| formula | system | theory | remark | mean H-O ICOHP for added H bonded to 1 O [eV] | mean BO(H–O) by ICOBI, added H bonded to 1 O |
|---|---|---|---|---|---|
| initially bare hexagonal La2O3(0001), after adsorbing 0.8 HF per nm² | 1.20 nm² cell | r²SCAN+rVV10 | a rebuilt layer, which a real surface needn't reach; from a provisional projection | -9.46 | 0.84 |